[WO(C2O4)3]²⁻ in aqueous solution (pentagonal bipyramidal, singlet, ligand bound by 6 carboxyl O; ligand, in any protonation state: oxalate) was studied in ωB97M-V/SMD//B3LYP-D4 with no outer waters, where its min. Wiberg BO for W–O(carboxyl) equals 0.40, its largest Wiberg index of the W–O bonds to carboxyl donor atoms equals 0.57 and its WBI for the terminal W–oxo bond equals 1.91.